Calculated properties

transition-state theory on optB88-vdW//r2SCAN+rVV10 run on Ru (0001), bare, reaction CH3S* → CH3* + S* at a full inhibitor layer of methanethiol (bound by MeSH → CH3S* + ½ H2; 6.3 per nm²), 1.57 nm² supercell (remark: r2SCAN+rVV10 missed its lab check on layers' densities and losses) finished: k_B T² d ln k_fwd/dT at 250 °C = 0.70 eV, log10(k_f/s⁻¹) at 250 °C = 6.0, log10 of the site-normalised forward rate (s⁻¹) at 250 °C, reverse step neglected = 6.0
scalar-relativistic LDA run on two-atom system of uncharged Ag and La in free space, state: lowest found, energy reference: free atoms (remark: not checked against measurements) finished: interaction energy at a separation of 0.8 Å = 697.9 eV, interaction energy at a separation of 0.9 Å = 433.1 eV, interaction energy at a separation of 1 Å = 266.9 eV, interaction energy at a separation of 1.1 Å = 165.4 eV, interaction energy at a separation of 1.2 Å = 103.9 eV, interaction energy at a separation of 1.3 Å = 66.00 eV
r2SCAN+rVV10 run on Si32C16O48H32 model of organosilicate glass (SiCOH) in which one bridge in four is CH2, reaction Si-O + H2 → Si-H + H-O of one molecule with one Si-O bond, one site picked for a low-lying TS, d(Si–O) = 1.63 Å, ∠Si–O–Si = 138°, attacked Si bound to 3 O + 1 C, leaving O to 2 Si (remark: barely checked against measurements; the glass is a bond-switching model; probably about 0.2 eV too low, to judge by coupled cluster on molecules) finished: transition-state energy relative to the gas-phase molecule and pristine glass = 2.17 eV, activation barrier ΔE‡ referenced to the molecule's most stable precursor state at the bond = 2.28 eV
harmonic transition-state theory on RPBE//rev-vdW-DF2 run on reaction Ta(N(CH3)2)2N* + H* → Ta(N(CH3)2)N* + HN(CH3)2* on N-terminated ε-TaN(10-11) (remark: the saddle is only one stage's, and another may be higher; DFT didn't follow the whole path) finished: log10 of the forward reaction rate per site in s⁻¹ at unit coverages and 200 °C = -9.8, log10 of the forward reaction rate per site in s⁻¹ at unit coverages and 300 °C = -5.7, log10 of the forward reaction rate per site in s⁻¹ at unit coverages and 400 °C = -2.8, log10 of the backward rate constant in site⁻¹ s⁻¹ at 300 °C and unit coverages = 2.6
rev-vdW-DF2 run on the reaction BN* → B* + N* on Rh(211) (remark: not checked against measurements) finished: reaction energy for separately adsorbed reactants and products = 0.01 eV
r2SCAN run on H_i in a-In-Ga-Zn-O (In:Ga:Zn = 3:1:1), -1 charge state, H–In bond lengths 1.90 Å and 2.00 Å, shortest H···O distance 2.51 Å (remark: a learned potential made the glass; this method's wavenumbers just missed their lab check) finished: frequency of the highest harmonic H mode = 1242 cm⁻¹, Bader charge of H = -0.44 e
transition-state theory on HSE06-D3(BJ)//r2SCAN+rVV10 run on amorphous Ta2O5 with 4.7 OH per nm², reaction O-H* + MoO2Cl2 → O-MoO2Cl* + HCl at a full inhibitor layer of (dimethylamino)trimethylsilane (bound by SiMe3(NMe2) + H* → SiC3H9* + C2H7N; 3.9 per nm²), 1.27 nm² cell, gas at 10 Pa (remark: not checked against measurements; from a constrained structure, not a true saddle; one patch of a glass that a learned potential made; the constraint may raise the top; the slab has a lower form; the true top may be higher; with estimated vibrations) finished: Arrhenius activation energy for reaction from the adsorbed state (400 °C) = 2.49 eV, log k (base 10, k in s⁻¹) for the surface reaction from the adsorbed state at 400 °C = -7.8, log10 of the reactive sticking probability at 400 °C = -21.3
r2SCAN on HSE06 geometries run on diamond cubic Si [Fd-3m], Zn on Si's site next to interstitial F, charge 0, spin 1/2, about Cs symmetry, nucleus: F with 1 Si at 1.65 Å and 1 Zn at 2.07 Å, part of the defect, 2.89 Å from the atom with the most spin (remark: in a test radical the isotropic part was over 25% off the all-electron value) finished: ¹⁹F isotropic hyperfine interaction A_iso = 61.2 MHz, axial component b of the fluorine-19 hyperfine interaction (A∥ = a_iso + 2b) = 11.2 MHz
r2SCAN on r2SCAN+rVV10 geometries run on clean NiSi(010) (Pnma setting, b the shortest axis), surface Si atom (bonded to 4 Ni and Si, and to C of the adsorbate; 0.1 Å above the adsorbate-free surface's top heavy atom) beside reacted CF3 (split into CF2 (on Si) and F (on Si)), adsorbate coverage of 0.89 per nm² (remark: the thin slab distorts; the surface is metastable, as it has a lower form; other products may be lower) finished: Bader effective charge of silicon in the ground state = 0.86 e, Bader charge of Si with the core hole (hole charge included) = -0.08 e
DD-PBE0 run on interstitial O in amorphous In-Ga-Zn oxide (In:Ga:Zn = 4:2:3), at a site where it rests at charge 0 as a peroxide ion, with O bonded to Zn at 1.91 Å, In at 2.18 Å, and O bonded to In at 2.22 Å, In at 2.28 Å, In at 2.31 Å (remark: a learned potential made the glass; not checked against measurements, and a related check on crystals missed; one site in one model) finished: (0/2-) transition level below the conduction band = 1.45 eV, (0/2-) transition level above the valence band = 1.54 eV
r2SCAN run on amorphous 5:1:6 indium-gallium-zinc oxide, In atom (bonded to 4 O; to 5 O without the defect; 2.54 Å from the defect) at an O vacancy holding one H (charge +1; as H on metal; the missing O was bonded to 2 In and 2 Zn; nearest metals Zn at 2.0 Å, In at 2.3 Å, Zn at 2.4 Å, In at 2.5 Å and Zn at 2.9 Å) (remark: not checked against measurements; a learned potential made the glass; without the cell's charged background, about 0.2 eV higher per unit of positive charge; with the core hole its sign may differ) finished: In 1s binding energy shift in the initial-state approximation, relative to the In mean in the pristine film = 0.37 eV, In 1s binding energy shift in the initial-state approximation, relative to the same atom without the defect = 0.55 eV
r2SCAN+rVV10 run on perovskite phase of BaSnO3, (110) film at 0% biaxial strain, space group Pm-3m (remark: not checked against measurements) finished: O weight at the valence band maximum (VBM) = 0.99, relative contribution of Sn orbitals to the CB edge = 0.70, relative contribution of O orbitals to the CB edge = 0.29
r2SCAN+rVV10 run on a-SiO2 (4.1 OH/nm²), reaction Ru(tmm)(CO)3 → Ru(tmm)(CO)2* + CO (Ru(tmm)(CO)3 = tricarbonyl(trimethylenemethane)ruthenium) at a full inhibitor layer of (dimethylamino)trimethylsilane (bound by SiMe3(NMe2) + H* → SiC3H9* + C2H7N; 2.8 per nm²), less one molecule per cell,, 1.45 nm² supercell (remark: not checked against measurements; one patch of a glass that a learned potential made; the slab has a lower form) finished: apparent barrier (transition state vs. separated reactants) = 1.28 eV, activation barrier relative to the adsorbed state = 1.94 eV, E_TS(inhibited) − E_TS(uninhibited), each at its best site = 0.25 eV, reaction energy from the separated reactants to the adsorbed products = 0.87 eV, net reaction energy with reactants and products at infinite separation = 1.10 eV
r2SCAN + defect scattering theory run on CoSi [P213, no. 198], silicon self-interstitial (Si_i), with one Co atom displaced off-site (remark: not checked against measurements; only the initial slope, as a whole at.% may add far less; may not be converged with the cell's size; less reliable, as a host atom has left its site) finished: dρ_0/dc (c → 0) = 1850 μΩ cm per at.%
r2SCAN with semicore states run on amorphous 3:1:2 indium-gallium-zinc oxide, Zn atom (bonded to 4 O at 1.91 to 2.08 Å), sample 6, generated by quenching, no defect introduced (remark: such values missed their lab check; a learned potential made the glass) finished: ⁶⁷Zn NMR quadrupolar coupling parameter C_Q = -21.5 MHz
r2SCAN run on Al substituting for Cu at the coincidence interface of Al-terminated θ-CuAl2(001) with O-terminated α-quartz SiO2(0001), substituting on the most compressed Cu site, one antisite atom per 1.08 nm², matched at 3:5 surface cells, rotated by 15°, SiO2 strained by 3.5% and -0.4% (remark: not checked against measurements; an idealized interface, with no sites tried inside the SiO2; the partner has distorted) finished: segregation energy relative to a substitutional site in bulk CuAl2 (negative = favorable segregation) = 0.73 eV
r2SCAN+rVV10 with PBEsol's Born charges and ε∞ run on rutile TiO2, (101) film strained 25% of the way to the lattice of WO2, space group P1, the ideal rutile cell's axes, single domain at 0 K and fixed strain (remark: this method missed its lab check; its symmetry isn't settled; r2SCAN+rVV10 missed a lab check of how strain shifts anatase's soft mode; undoped rutile TiO2 comes out much too soft) finished: change in out-of-plane polarization from 0 to 1 MV/cm, for the softer sign of the field = 28.05 μC cm⁻², energy-storage density W at 1 MV/cm normal to the film in the softer sense = 12.19 J/cm³
transition-state theory on r2SCAN+rVV10 run on Si30C10O55H30 supercell representing OSG (SiCOH) with 1 terminal methyl per 3 Si, one H2O molecule, closest guest–host pair H···O at 1.95 Å, in one cell's bottleneck centred 0.85 Å from the nearest atom of the glass without the guest (remark: not checked against measurements; the glass is a bond-switching model; may hold only below about 10^4 Pa; a lower path may be missing; uncertain by an order of magnitude or more; a real film may be far more permeable) finished: log10 P at 25 °C for that cell (dilute-gas permeability P in mol/(m·s·Pa)) = -15.4
PBEsol on r2SCAN+rVV10 geometries run on slab model of the orthorhombic Pca21 Hf0.5Zr0.5O2 (010) surface (free-standing, 6 cation layers), P ∥ c, alternating Hf/Zr planes, 2 NH3(ads)/27 Å² on each face (remark: not checked against measurements; sensitive to the arrangement of H) finished: magnitude of the vacuum potential step across the slab = 0.00 eV
CCSD(T)//ωB97X-D3(BJ) run on insertion IrH(CO)4(g) + SiH2(g) → Ir(SiH3)(CO)4(g) (remark: the same calculation in ωB97M-V missed its lab check on transition metals' reaction enthalpies) finished: 298 K reaction enthalpy = -263.0 kJ/mol
CCSD(T)//ωB97X-D3(BJ) run on the gas-phase dissociative ionization e⁻ + HOCl → OH + Cl⁺ + 2 e⁻ (remark: not checked against measurements) finished: thermodynamic energy threshold E_thr at 0 K = 15.20 eV
r2SCAN+rVV10 run on a free-standing (100) film of 8 cation layers cut from polar orthorhombic (Pca21) HfO2, polar axis c, in-plane lattice relaxed, with areas as cut, bare (remark: not checked against measurements) finished: surface energy per unit area (mean of both faces) = 1.8 J m-2, energy with respect to the bulk monoclinic (P21/c) phase = 404.7 meV per cation, relative energy of the parent bulk polymorph, referenced to bulk monoclinic P21/c = 44.8 meV per cation, magnitude of the vacuum potential step across the slab = 0.00 eV
HISS run on H_i in a-In-Ga-Zn-O (In:Ga:Zn = 2:1:2) (remark: a learned potential made the glass; not checked against measurements) finished: σ[ε(+1/-1)] over sites (q = -1: hydride only) = 0.21 eV
PBEsol with a finer k-mesh on r2SCAN+rVV10 geometries run on a shorted capacitor of tetragonal (P4mm) KNbO3 (001) between Ir-ended IrAl(001) electrodes, 17 cation planes thick, ending in NbO2, CsCl-type IrAl strained to fit the film, abrupt single-domain model (remark: the same calculation in r2SCAN+rVV10 missed its lab check; the electrode is strained by up to 6.1%; sensitive to the k-mesh; carriers spilled into the film in r2SCAN+rVV10, so barriers and fields reflect a pinned band edge, not the interface; includes any change in the interface's bonding) finished: ferroelectric modulation of the electron barrier height (polarisation away from minus towards the electrode) = 0.46 eV
optB88-vdW//rev-vdW-DF2 run on CNH* → NH* + C* on Al/Ir-terminated IrAl(110) (remark: the same calculation in rev-vdW-DF2 missed its lab check) finished: forward activation barrier from the adsorbed reactant = 2.02 eV
HISS run on an N vacancy near the interface of Si3N4 on Si(111), 2.2 Å into the amorphous Si3N4 from interface 2, at a site bonded to 3 Si (remark: one site in one model; one charge is only metastable; the same calculation in HSE06 missed its lab check) finished: thermodynamic charge-state transition energy (0/-1) from the top of the silicon valence band = -0.30 eV
ωB97M-V//r2SCAN+rVV10 run on SiH2Cl2 adsorbate on a clean TiO2(101) substrate (anatase phase), coverage 0.86 per nm², reacted: split into SiH2Cl (on O and Ti) and Cl (on Ti), 1 Si-Cl bond opened (remark: not checked against measurements; other products may be lower) finished: reaction energy for chemisorption from the gas, with reaction at the surface (negative = exothermic) = -1.59 eV
harmonic transition-state theory on rev-vdW-DF2 run on reaction Co(iPr-amd)* + H* → Co* + HiPr-amd* on Si-terminated CoSi2(111), HiPr-amd: N,N'-diisopropylacetamidine, iPr-amd: N,N'-diisopropylacetamidinate (remark: this method missed its lab check on barriers; the saddle is only one stage's, and another may be higher; DFT didn't follow the whole path) finished: log10 of the forward reaction rate per site in s⁻¹ at unit coverages and 200 °C = 2.7, log10 of the forward reaction rate per site in s⁻¹ at unit coverages and 300 °C = 4.5, log10 of the forward reaction rate per site in s⁻¹ at unit coverages and 400 °C = 5.8, log10 of the backward rate constant in site⁻¹ s⁻¹ at 300 °C and unit coverages = 10.1
rev-vdW-DF2 on r2SCAN+rVV10 geometries run on Al2SiO5 in non-crystalline form, reaction Al-O + HF → Al-F + H-O of one molecule with one Al-O bond, for one 1.8 Å bond chosen as representative, with 4 O around the Al under attack and 1 Si plus 2 Al around the leaving O, at 92° and 138° to the bond (remark: not checked against measurements; a learned potential made the glass; other bonds change too; the search is unsure in glasses with a metal) finished: encounter complex energy relative to the infinitely separated molecule and glass = 0.88 eV
r2SCAN on r2SCAN+rVV10 geometries run on OSG network (SiCOH) of composition Si27C18O45H54 with 1.5 silicon atoms per CH3 group, reaction Si-O + HBr → Si-Br + H-O of one molecule with one Si-O bond, r(Si–O) = 1.64 Å, θ(Si–O–Si) = 134°, one bond selected for low E_product, attacked Si CN = 3 (O) + 1 (C), leaving O CN = 2 (Si) (remark: the same calculation in r2SCAN+rVV10 missed its lab check on reaction energies; the glass is a bond-switching model) finished: product-state energy with the free molecule plus empty glass as the zero of energy (negative = more stable) = 0.10 eV
a mean-field microkinetic model on optB88-vdW//rev-vdW-DF2 (worse than guessing on published processes) run on thermal ALD of molybdenum on Mo(110) with MoOCl3 as the precursor, followed by CH3CH2I and then H2, doses: 10 Pa for 2 s then 100 Pa for 10 s then 100 Pa for 10 s, with 5 s purges (remark: this model missed its lab check; saturation is unsure, as dense layers rebuild the surface; no growth of Mo; that may be false, as this functional puts deposition too far uphill) finished: net Mo loading per cycle at T = 300 °C = 0.096 atoms/nm²
PBE0-D3(BJ)/SMD//B3LYP-D4 run on hydrolysis of the Si–O bond of Si(OSiH3)2(CH3)-OSiH3 (a low-k organosilicate cluster model) in aqueous solution, extra explicit H2O: 3, medium: pure water, mechanism: associative (remark: this method missed its lab check; in ωB97M-V/SMD it lies below a neighboring minimum, so is no barrier from that side) finished: Gibbs free energy change from the isolated reactants to the second transition state (hydrogen transfer) at 25 °C = 101.3 kJ/mol